Simulation summary

Formula; Symmetry; Theory; Cell volume per atom [A^3/atom]
ordered GeTe0.5S1.5; C2; PET-MAD-S 1.6+D3(BJ) (machine-learned potential); 26.2